Crystal & Case & Theory & Remark & Result \\
\hline
gas-phase oxidative addition of HI to RhCl(CO)₂ to form RhHClI(CO)₂ & - & transition-state theory with Eckart tunneling on ωB97M-V//ωB97X-D3(BJ) & this method missed its lab check on rates; in ωB97M-V at 300 °C it's limited by collisions, so only an upper bound; overstated, as the saddle lies below the reactants; may be far slower at low pressure & log₁₀ of the second-order rate constant (cm³ molecule⁻¹ s⁻¹) in the infinite-pressure limit at 100 °C -9.6; log₁₀ of the second-order rate constant (cm³ molecule⁻¹ s⁻¹) in the infinite-pressure limit at 200 °C -9.6; log₁₀ of the second-order rate constant (cm³ molecule⁻¹ s⁻¹) in the infinite-pressure limit at 300 °C -9.6; log₁₀ of the second-order rate constant (cm³ molecule⁻¹ s⁻¹) in the infinite-pressure limit at 400 °C -9.7 \\
the gas-phase protolysis Rh(cod)Cp + HCl → Rh(cod)Cl + CpH & cod: 1,5-cyclooctadiene & transition-state theory with Eckart tunneling on r²SCAN-D4//ωB97X-D3(BJ) & the same calculation in ωB97M-V missed its lab check on rates & log₁₀ of the second-order rate constant (cm³ molecule⁻¹ s⁻¹) in the infinite-pressure limit at 100 °C -22.7; log₁₀ of the second-order rate constant (cm³ molecule⁻¹ s⁻¹) in the infinite-pressure limit at 200 °C -20.8; log₁₀ of the second-order rate constant (cm³ molecule⁻¹ s⁻¹) in the infinite-pressure limit at 300 °C -19.5; log₁₀ of the second-order rate constant (cm³ molecule⁻¹ s⁻¹) in the infinite-pressure limit at 400 °C -18.6 \\
gas-phase silylation Ru(C2H5)Cp(CO)2 + Si2H6 → Ru(SiH3)Cp(CO)2 + SiH3CH2CH3 & - & transition-state theory with Eckart tunneling on PBE0-D3(BJ)//ωB97X-D3(BJ) & not checked against measurements; part of the path wasn't followed, so the barrier may be higher & log₁₀ of the second-order rate constant (cm³ molecule⁻¹ s⁻¹) in the infinite-pressure limit at 100 °C -39.2; log₁₀ of the second-order rate constant (cm³ molecule⁻¹ s⁻¹) in the infinite-pressure limit at 200 °C -34.2; log₁₀ of the second-order rate constant (cm³ molecule⁻¹ s⁻¹) in the infinite-pressure limit at 300 °C -30.9; log₁₀ of the second-order rate constant (cm³ molecule⁻¹ s⁻¹) in the infinite-pressure limit at 400 °C -28.5 \\
gas-phase reaction Hf(CH3)2Cp2 + SiH3NHSiH3 → Hf(N(SiH3)2)(CH3)Cp2 + CH4 & second reactant: a molecular model of an imide bridge; surface modeled: silicon nitride & transition-state theory with Eckart tunneling on ωB97M-V//ωB97X-D3(BJ) & not checked against measurements & log₁₀ of the second-order rate constant (cm³ molecule⁻¹ s⁻¹) in the infinite-pressure limit at 100 °C -25.9; log₁₀ of the second-order rate constant (cm³ molecule⁻¹ s⁻¹) in the infinite-pressure limit at 200 °C -24.2; log₁₀ of the second-order rate constant (cm³ molecule⁻¹ s⁻¹) in the infinite-pressure limit at 300 °C -23.0; log₁₀ of the second-order rate constant (cm³ molecule⁻¹ s⁻¹) in the infinite-pressure limit at 400 °C -22.1 \\
gas-phase oxidative addition of CH₃OH to Ru(CO)₃ to form RuH(CH₃O)(CO)₃ & - & transition-state theory with Eckart tunneling on PBE0-D3(BJ)//ωB97X-D3(BJ) & the same calculation in ωB97M-V missed its lab check on rates; overstated, as the saddle lies below the reactants; may be far slower at low pressure & log₁₀ of the second-order rate constant (cm³ molecule⁻¹ s⁻¹) in the infinite-pressure limit at 100 °C -13.4; log₁₀ of the second-order rate constant (cm³ molecule⁻¹ s⁻¹) in the infinite-pressure limit at 200 °C -13.7; log₁₀ of the second-order rate constant (cm³ molecule⁻¹ s⁻¹) in the infinite-pressure limit at 300 °C -13.8; log₁₀ of the second-order rate constant (cm³ molecule⁻¹ s⁻¹) in the infinite-pressure limit at 400 °C -13.8 \\
gas-phase reaction TiF₄ + CH₃OH → Ti(CH₃O)F₃ + HF & - & transition-state theory with Eckart tunneling on ωB97M-V//ωB97X-D3(BJ) & this method missed its lab check on rates & log₁₀ of the second-order rate constant (cm³ molecule⁻¹ s⁻¹) in the infinite-pressure limit at 100 °C -16.3; log₁₀ of the second-order rate constant (cm³ molecule⁻¹ s⁻¹) in the infinite-pressure limit at 200 °C -15.7; log₁₀ of the second-order rate constant (cm³ molecule⁻¹ s⁻¹) in the infinite-pressure limit at 300 °C -15.3; log₁₀ of the second-order rate constant (cm³ molecule⁻¹ s⁻¹) in the infinite-pressure limit at 400 °C -15.0 \\
the gas-phase reaction HfCp2Cl2 + B(OH)(OSiH3)2 → Hf(OB(OSiH3)2)Cp2Cl + HCl & second reactant: a molecular model of boron's hydroxyl; surface modeled: silica & transition-state theory with Eckart tunneling on PBE0-D3(BJ)//ωB97X-D3(BJ) & not checked against measurements & log₁₀ of the second-order rate constant (cm³ molecule⁻¹ s⁻¹) in the infinite-pressure limit at 100 °C -20.2; log₁₀ of the second-order rate constant (cm³ molecule⁻¹ s⁻¹) in the infinite-pressure limit at 200 °C -19.5; log₁₀ of the second-order rate constant (cm³ molecule⁻¹ s⁻¹) in the infinite-pressure limit at 300 °C -19.1; log₁₀ of the second-order rate constant (cm³ molecule⁻¹ s⁻¹) in the infinite-pressure limit at 400 °C -18.7 \\
gas-phase reaction SiH₂Cl₂ + (CH₃)₃CNH₂ → SiHCl₂NHC(CH₃)₃ + H₂ & - & transition-state theory with Eckart tunneling on CCSD(T)//ωB97X-D3(BJ) & the same calculation in ωB97M-V missed its lab check on rates & log₁₀ of the second-order rate constant (cm³ molecule⁻¹ s⁻¹) in the infinite-pressure limit at 100 °C -34.2; log₁₀ of the second-order rate constant (cm³ molecule⁻¹ s⁻¹) in the infinite-pressure limit at 200 °C -30.4; log₁₀ of the second-order rate constant (cm³ molecule⁻¹ s⁻¹) in the infinite-pressure limit at 300 °C -27.8; log₁₀ of the second-order rate constant (cm³ molecule⁻¹ s⁻¹) in the infinite-pressure limit at 400 °C -25.9 \\
gas-phase reaction MoOF4 + cyclo[NHSiH2NHSiH2] → Mo(cyclo[NSiH2NHSiH2])(OH)F4 & second reactant: a molecular model of a silazane ring of two Si; surface modeled: silicon nitride & transition-state theory with Eckart tunneling on PBE0-D3(BJ)//ωB97X-D3(BJ) & not checked against measurements; a structure keeps a stray imaginary mode & log₁₀ of the second-order rate constant (cm³ molecule⁻¹ s⁻¹) in the infinite-pressure limit at 100 °C -32.5; log₁₀ of the second-order rate constant (cm³ molecule⁻¹ s⁻¹) in the infinite-pressure limit at 200 °C -28.9; log₁₀ of the second-order rate constant (cm³ molecule⁻¹ s⁻¹) in the infinite-pressure limit at 300 °C -26.5; log₁₀ of the second-order rate constant (cm³ molecule⁻¹ s⁻¹) in the infinite-pressure limit at 400 °C -24.7 \\
addition reaction MoO₂Cl₂ + H₂ → Mo(OH)₂Cl₂ in the gas phase & - & transition-state theory with Eckart tunneling on r²SCAN-D4//ωB97X-D3(BJ) & not checked against measurements; needs a change of spin, so may be far slower; may be far slower at low pressure; a path in another spin may be far faster & log10(k∞/cm³ molecule⁻¹ s⁻¹) at 100 °C on the singlet surface -38.0; log10(k∞/cm³ molecule⁻¹ s⁻¹) at 200 °C on the singlet surface -33.4; log10(k∞/cm³ molecule⁻¹ s⁻¹) at 300 °C on the singlet surface -30.0; log10(k∞/cm³ molecule⁻¹ s⁻¹) at 400 °C on the singlet surface -27.4 \\
gas-phase reaction MoOF₄ + HI → MoOF₃I + HF & - & transition-state theory with Eckart tunneling on PBE0-D3(BJ)//ωB97X-D3(BJ) & the same calculation in ωB97M-V missed its lab check on rates; part of the path wasn't followed, so the barrier may be higher & log₁₀ of the second-order rate constant (cm³ molecule⁻¹ s⁻¹) in the infinite-pressure limit at 100 °C -20.5; log₁₀ of the second-order rate constant (cm³ molecule⁻¹ s⁻¹) in the infinite-pressure limit at 200 °C -19.0; log₁₀ of the second-order rate constant (cm³ molecule⁻¹ s⁻¹) in the infinite-pressure limit at 300 °C -17.9; log₁₀ of the second-order rate constant (cm³ molecule⁻¹ s⁻¹) in the infinite-pressure limit at 400 °C -17.1 \\
gas-phase reaction MoOF4 + HOSiH2OSiH2OH → MoO(OSiH2OSiH2OH)F3 + HF & second reactant: a molecular model of a pair of neighbouring silanols; surface modeled: silica & transition-state theory with Eckart tunneling on PW6B95-D3(BJ)//ωB97X-D3(BJ) & not checked against measurements; a proton relay through the neighboring OH wasn't searched, and can be far lower & log₁₀ of the second-order rate constant (cm³ molecule⁻¹ s⁻¹) in the infinite-pressure limit at 100 °C -16.4; log₁₀ of the second-order rate constant (cm³ molecule⁻¹ s⁻¹) in the infinite-pressure limit at 200 °C -16.3; log₁₀ of the second-order rate constant (cm³ molecule⁻¹ s⁻¹) in the infinite-pressure limit at 300 °C -16.2; log₁₀ of the second-order rate constant (cm³ molecule⁻¹ s⁻¹) in the infinite-pressure limit at 400 °C -16.1 \\
vapor-phase SiCl₂ insertion into a bond of SiCl(CH₃)₃ producing CH₃SiCl(CH₃)SiCl₂CH₃ & - & transition-state theory with Eckart tunneling on CCSD(T)//ωB97X-D3(BJ) & the same calculation in ωB97M-V missed its lab check on rates; may be far slower at low pressure & log₁₀ of the second-order rate constant (cm³ molecule⁻¹ s⁻¹) in the infinite-pressure limit at 100 °C -31.7; log₁₀ of the second-order rate constant (cm³ molecule⁻¹ s⁻¹) in the infinite-pressure limit at 200 °C -28.3; log₁₀ of the second-order rate constant (cm³ molecule⁻¹ s⁻¹) in the infinite-pressure limit at 300 °C -26.0; log₁₀ of the second-order rate constant (cm³ molecule⁻¹ s⁻¹) in the infinite-pressure limit at 400 °C -24.4 \\
gas-phase reaction HCl + SiH(NH2)3 → H2 + SiCl(NH2)3 & second reactant: a molecular model of a hydride on nitride; surface modeled: silicon nitride & transition-state theory with Eckart tunneling on CCSD(T)//ωB97X-D3(BJ) & not checked against measurements & log₁₀ of the second-order rate constant (cm³ molecule⁻¹ s⁻¹) in the infinite-pressure limit at 100 °C -27.9; log₁₀ of the second-order rate constant (cm³ molecule⁻¹ s⁻¹) in the infinite-pressure limit at 200 °C -24.8; log₁₀ of the second-order rate constant (cm³ molecule⁻¹ s⁻¹) in the infinite-pressure limit at 300 °C -22.8; log₁₀ of the second-order rate constant (cm³ molecule⁻¹ s⁻¹) in the infinite-pressure limit at 400 °C -21.4 \\
abstraction reaction MoO₂Cl₂ + H → MoO₂Cl + HCl in the gas phase & - & transition-state theory with Eckart tunneling on CCSD(T)//ωB97X-D3(BJ) & not checked against measurements; a lower saddle may exist; its basis overbinds saddles with such heavy atoms, so the barrier is probably too low & log₁₀ of the second-order rate constant (cm³ molecule⁻¹ s⁻¹) in the infinite-pressure limit at 100 °C -12.8; log₁₀ of the second-order rate constant (cm³ molecule⁻¹ s⁻¹) in the infinite-pressure limit at 200 °C -12.3; log₁₀ of the second-order rate constant (cm³ molecule⁻¹ s⁻¹) in the infinite-pressure limit at 300 °C -12.0; log₁₀ of the second-order rate constant (cm³ molecule⁻¹ s⁻¹) in the infinite-pressure limit at 400 °C -11.7 \\
metathesis reaction MoO₂Br₂ + SiH₂Cl₂ → MoO₂BrCl + SiH₂BrCl in the gas phase & - & transition-state theory with Eckart tunneling on CCSD(T)//ωB97X-D3(BJ) & not checked against measurements; its basis overbinds saddles with such heavy atoms, so the barrier is probably too low & log₁₀ of the second-order rate constant (cm³ molecule⁻¹ s⁻¹) in the infinite-pressure limit at 100 °C -30.0; log₁₀ of the second-order rate constant (cm³ molecule⁻¹ s⁻¹) in the infinite-pressure limit at 200 °C -26.8; log₁₀ of the second-order rate constant (cm³ molecule⁻¹ s⁻¹) in the infinite-pressure limit at 300 °C -24.7; log₁₀ of the second-order rate constant (cm³ molecule⁻¹ s⁻¹) in the infinite-pressure limit at 400 °C -23.2 \\
metathesis reaction SiBr₄ + Al(CH₃)₂Cl → SiBr₃Cl + Al(CH₃)₂Br in the gas phase & - & transition-state theory with Eckart tunneling on PBE0-D3(BJ)//ωB97X-D3(BJ) & not checked against measurements & log₁₀ of the second-order rate constant (cm³ molecule⁻¹ s⁻¹) in the infinite-pressure limit at 100 °C -22.9; log₁₀ of the second-order rate constant (cm³ molecule⁻¹ s⁻¹) in the infinite-pressure limit at 200 °C -21.2; log₁₀ of the second-order rate constant (cm³ molecule⁻¹ s⁻¹) in the infinite-pressure limit at 300 °C -20.1; log₁₀ of the second-order rate constant (cm³ molecule⁻¹ s⁻¹) in the infinite-pressure limit at 400 °C -19.3 \\
metathesis reaction ZrCl₄ + SiH(CH₃)₃ → ZrHCl₃ + SiCl(CH₃)₃ in the gas phase & - & transition-state theory with Eckart tunneling on PW6B95-D3(BJ)//ωB97X-D3(BJ) & not checked against measurements & log₁₀ of the second-order rate constant (cm³ molecule⁻¹ s⁻¹) in the infinite-pressure limit at 100 °C -26.8; log₁₀ of the second-order rate constant (cm³ molecule⁻¹ s⁻¹) in the infinite-pressure limit at 200 °C -24.2; log₁₀ of the second-order rate constant (cm³ molecule⁻¹ s⁻¹) in the infinite-pressure limit at 300 °C -22.5; log₁₀ of the second-order rate constant (cm³ molecule⁻¹ s⁻¹) in the infinite-pressure limit at 400 °C -21.3 \\
gas-phase reaction Al(CH₃)₂Cl + N₂H₄ → Al(NH₂NH)(CH₃)Cl + CH₄ & - & transition-state theory with Eckart tunneling on ωB97M-V//ωB97X-D3(BJ) & this method missed its lab check on rates & log₁₀ of the second-order rate constant (cm³ molecule⁻¹ s⁻¹) in the infinite-pressure limit at 100 °C -17.0; log₁₀ of the second-order rate constant (cm³ molecule⁻¹ s⁻¹) in the infinite-pressure limit at 200 °C -16.5; log₁₀ of the second-order rate constant (cm³ molecule⁻¹ s⁻¹) in the infinite-pressure limit at 300 °C -16.1; log₁₀ of the second-order rate constant (cm³ molecule⁻¹ s⁻¹) in the infinite-pressure limit at 400 °C -15.8 \\
gas-phase reaction Al(CH₃)₂Cl + HI → Al(CH₃)ClI + CH₄ & - & transition-state theory with Eckart tunneling on PBE0-D3(BJ)//ωB97X-D3(BJ) & the same calculation in ωB97M-V missed its lab check on rates & log₁₀ of the second-order rate constant (cm³ molecule⁻¹ s⁻¹) in the infinite-pressure limit at 100 °C -13.6; log₁₀ of the second-order rate constant (cm³ molecule⁻¹ s⁻¹) in the infinite-pressure limit at 200 °C -13.5; log₁₀ of the second-order rate constant (cm³ molecule⁻¹ s⁻¹) in the infinite-pressure limit at 300 °C -13.4; log₁₀ of the second-order rate constant (cm³ molecule⁻¹ s⁻¹) in the infinite-pressure limit at 400 °C -13.3 \\
gas-phase reaction Rh(CH₂CHCH₂)(CO)₂ + CH₃OH → Rh(CH₃O)(CO)₂ + CH₃CHCH₂ & - & transition-state theory with Eckart tunneling on ωB97M-V//ωB97X-D3(BJ) & this method missed its lab check on rates & log₁₀ of the second-order rate constant (cm³ molecule⁻¹ s⁻¹) in the infinite-pressure limit at 100 °C -23.7; log₁₀ of the second-order rate constant (cm³ molecule⁻¹ s⁻¹) in the infinite-pressure limit at 200 °C -21.6; log₁₀ of the second-order rate constant (cm³ molecule⁻¹ s⁻¹) in the infinite-pressure limit at 300 °C -20.3; log₁₀ of the second-order rate constant (cm³ molecule⁻¹ s⁻¹) in the infinite-pressure limit at 400 °C -19.4 \\
gas-phase protolysis Rh(cod)Cp + HI → Rh(cod)I + CpH & cod: 1,5-cyclooctadiene & transition-state theory with Eckart tunneling on r²SCAN-D4//ωB97X-D3(BJ) & the same calculation in ωB97M-V missed its lab check on rates & log₁₀ of the second-order rate constant (cm³ molecule⁻¹ s⁻¹) in the infinite-pressure limit at 100 °C -18.0; log₁₀ of the second-order rate constant (cm³ molecule⁻¹ s⁻¹) in the infinite-pressure limit at 200 °C -17.1; log₁₀ of the second-order rate constant (cm³ molecule⁻¹ s⁻¹) in the infinite-pressure limit at 300 °C -16.5; log₁₀ of the second-order rate constant (cm³ molecule⁻¹ s⁻¹) in the infinite-pressure limit at 400 °C -16.1 \\
gas-phase reaction MoO2Br2 + cyclo[OSiH2OSiH2OSiH2] → MoO2(OSiH2OSiH2OSiH2Br)Br & second reactant: a molecular model of a siloxane ring of three Si; surface modeled: silica & transition-state theory with Eckart tunneling on r²SCAN-D4//ωB97X-D3(BJ) & not checked against measurements & log₁₀ of the second-order rate constant (cm³ molecule⁻¹ s⁻¹) in the infinite-pressure limit at 100 °C -28.1; log₁₀ of the second-order rate constant (cm³ molecule⁻¹ s⁻¹) in the infinite-pressure limit at 200 °C -25.4; log₁₀ of the second-order rate constant (cm³ molecule⁻¹ s⁻¹) in the infinite-pressure limit at 300 °C -23.5; log₁₀ of the second-order rate constant (cm³ molecule⁻¹ s⁻¹) in the infinite-pressure limit at 400 °C -22.2 \\
gas-phase protolysis Rh(Me-amd)(CO)2 + HCl → RhCl(CO)2 + HMe-amd & HMe-amd: N,N'-dimethylacetamidine, Me-amd: N,N'-dimethylacetamidinate & transition-state theory with Eckart tunneling on ωB97M-V//ωB97X-D3(BJ) & this method missed its lab check on rates; overstated, as the saddle lies below the reactants; the pair may be trapped as a complex & log₁₀ of the second-order rate constant (cm³ molecule⁻¹ s⁻¹) in the infinite-pressure limit at 100 °C -13.2; log₁₀ of the second-order rate constant (cm³ molecule⁻¹ s⁻¹) in the infinite-pressure limit at 200 °C -12.3; log₁₀ of the second-order rate constant (cm³ molecule⁻¹ s⁻¹) in the infinite-pressure limit at 300 °C -12.5; log₁₀ of the second-order rate constant (cm³ molecule⁻¹ s⁻¹) in the infinite-pressure limit at 400 °C -12.7 \\
the gas-phase abstraction TiI4 + H → TiI3 + HI & - & transition-state theory with Eckart tunneling on ωB97M-V//ωB97X-D3(BJ) & not checked against measurements & log₁₀ of the second-order rate constant (cm³ molecule⁻¹ s⁻¹) in the infinite-pressure limit at 100 °C -10.9; log₁₀ of the second-order rate constant (cm³ molecule⁻¹ s⁻¹) in the infinite-pressure limit at 200 °C -10.7; log₁₀ of the second-order rate constant (cm³ molecule⁻¹ s⁻¹) in the infinite-pressure limit at 300 °C -10.5; log₁₀ of the second-order rate constant (cm³ molecule⁻¹ s⁻¹) in the infinite-pressure limit at 400 °C -10.3 \\
gas-phase abstraction Ir(acac)(cod) + H → Ir(cyclo[CH2CH2CHCHCH2CHCHCH])(acac) + H2 & acac: acetylacetonate, cod: 1,5-cyclooctadiene & transition-state theory with Eckart tunneling on PW6B95-D3(BJ)//ωB97X-D3(BJ) & not checked against measurements & log₁₀ of the second-order rate constant (cm³ molecule⁻¹ s⁻¹) in the infinite-pressure limit at 100 °C -11.6; log₁₀ of the second-order rate constant (cm³ molecule⁻¹ s⁻¹) in the infinite-pressure limit at 200 °C -11.4; log₁₀ of the second-order rate constant (cm³ molecule⁻¹ s⁻¹) in the infinite-pressure limit at 300 °C -11.2; log₁₀ of the second-order rate constant (cm³ molecule⁻¹ s⁻¹) in the infinite-pressure limit at 400 °C -11.1 \\
abstraction reaction BBr₃ + SiCl₃ → BBr₂ + SiBrCl₃ in the gas phase & - & transition-state theory with Eckart tunneling on PW6B95-D3(BJ)//ωB97X-D3(BJ) & - & log₁₀ of the second-order rate constant (cm³ molecule⁻¹ s⁻¹) in the infinite-pressure limit at 100 °C -21.0; log₁₀ of the second-order rate constant (cm³ molecule⁻¹ s⁻¹) in the infinite-pressure limit at 200 °C -19.8; log₁₀ of the second-order rate constant (cm³ molecule⁻¹ s⁻¹) in the infinite-pressure limit at 300 °C -19.0; log₁₀ of the second-order rate constant (cm³ molecule⁻¹ s⁻¹) in the infinite-pressure limit at 400 °C -18.4 \\
addition reaction OsO₄ + HCHO → OsO₂(HCOO)(OH) in the gas phase & - & transition-state theory with Eckart tunneling on PW6B95-D3(BJ)//ωB97X-D3(BJ) & not checked against measurements; may be far slower at low pressure & log₁₀ of the second-order rate constant (cm³ molecule⁻¹ s⁻¹) in the infinite-pressure limit at 100 °C -26.0; log₁₀ of the second-order rate constant (cm³ molecule⁻¹ s⁻¹) in the infinite-pressure limit at 200 °C -23.3; log₁₀ of the second-order rate constant (cm³ molecule⁻¹ s⁻¹) in the infinite-pressure limit at 300 °C -21.5; log₁₀ of the second-order rate constant (cm³ molecule⁻¹ s⁻¹) in the infinite-pressure limit at 400 °C -20.2 \\
the gas-phase abstraction Ru(C2H5)Cp(CO)2 + NH2 → Ru(CH3CH)Cp(CO)2 + NH3 & - & transition-state theory with Eckart tunneling on PBE0-D3(BJ)//ωB97X-D3(BJ) & not checked against measurements & log₁₀ of the second-order rate constant (cm³ molecule⁻¹ s⁻¹) in the infinite-pressure limit at 100 °C -12.8; log₁₀ of the second-order rate constant (cm³ molecule⁻¹ s⁻¹) in the infinite-pressure limit at 200 °C -12.9; log₁₀ of the second-order rate constant (cm³ molecule⁻¹ s⁻¹) in the infinite-pressure limit at 300 °C -12.9; log₁₀ of the second-order rate constant (cm³ molecule⁻¹ s⁻¹) in the infinite-pressure limit at 400 °C -12.9 \\
gas-phase abstraction Sc(MeCp)3 + H → Sc(cyclo[C(CH2)CHCHCHCH])(MeCp)2 + H2 & - & transition-state theory with Eckart tunneling on ωB97M-V//ωB97X-D3(BJ) & not checked against measurements & log₁₀ of the second-order rate constant (cm³ molecule⁻¹ s⁻¹) in the infinite-pressure limit at 100 °C -14.7; log₁₀ of the second-order rate constant (cm³ molecule⁻¹ s⁻¹) in the infinite-pressure limit at 200 °C -13.9; log₁₀ of the second-order rate constant (cm³ molecule⁻¹ s⁻¹) in the infinite-pressure limit at 300 °C -13.4; log₁₀ of the second-order rate constant (cm³ molecule⁻¹ s⁻¹) in the infinite-pressure limit at 400 °C -13.0 \\
the gas-phase abstraction HfCl4 + H → HfCl3 + HCl & - & transition-state theory with Eckart tunneling on PW6B95-D3(BJ)//ωB97X-D3(BJ) & not checked against measurements; strong spin-orbit coupling is left out & log₁₀ of the second-order rate constant (cm³ molecule⁻¹ s⁻¹) in the infinite-pressure limit at 100 °C -19.8; log₁₀ of the second-order rate constant (cm³ molecule⁻¹ s⁻¹) in the infinite-pressure limit at 200 °C -17.6; log₁₀ of the second-order rate constant (cm³ molecule⁻¹ s⁻¹) in the infinite-pressure limit at 300 °C -16.2; log₁₀ of the second-order rate constant (cm³ molecule⁻¹ s⁻¹) in the infinite-pressure limit at 400 °C -15.2 \\
the gas-phase silylation Rh(CH2CHCH2)(CO)2 + Si2H6 → Rh(SiH3)(CO)2 + SiH3CH2CHCH2 & - & transition-state theory with Eckart tunneling on PBE0-D3(BJ)//ωB97X-D3(BJ) & not checked against measurements & log₁₀ of the second-order rate constant (cm³ molecule⁻¹ s⁻¹) in the infinite-pressure limit at 100 °C -19.0; log₁₀ of the second-order rate constant (cm³ molecule⁻¹ s⁻¹) in the infinite-pressure limit at 200 °C -18.2; log₁₀ of the second-order rate constant (cm³ molecule⁻¹ s⁻¹) in the infinite-pressure limit at 300 °C -17.6; log₁₀ of the second-order rate constant (cm³ molecule⁻¹ s⁻¹) in the infinite-pressure limit at 400 °C -17.2 \\